DFT results

r²SCAN gives the F-43m InSb host with carbon incorporated at 1.56% of the antimony lattice positions (2.3×10²⁰ cm⁻³) (periodic array of neutral dopants, at the undoped r2SCAN+rVV10 lattice, site symmetry -43m) (remark: not checked against measurements) a mean nearest-neighbor distance of C of 2.260 Å, a displacement of C from the lattice site of 0.00 Å and a mean nearest-neighbor distance of the replaced atom in the undoped host of 2.824 Å.

r²SCAN gives W at the Σ9 (221)[1-10] symmetric tilt grain boundary in fcc Rh (substituting for Rh, 1.15 solute atoms per nm²) a shortest W-Rh distance of 2.62 Å, a Bader charge of the W solute of 1.21 e and an expansion normal to the boundary, relative to the clean one of 0.01 Å.

r2SCAN on HSE06 geometries predicts that the Y_Hf–Y_Hf pair in baddeleyite-type hafnium oxide (charge -1, spin 1/2, about C1 symmetry, nucleus: O with 2 Hf at 2.00 to 2.09 Å and 1 Y at 2.17 Å, 2.82 Å from the atom with the most spin) (remark: a lower, rearranged state exists) has a quadrupole coupling eQVzz/h of ¹⁷O of 1.54 MHz and a net spin on the atom (in its Voronoi cell) of 0.041 electrons.

optB88-vdW//rev-vdW-DF2 predicts that the dissociation of adsorbed CH2C(O)CHC(O)O into adsorbed CH2C(O)CHCO and O on Pt(111) (remark: not checked against measurements) has a reaction energy (each species adsorbed separately) of 0.20 eV.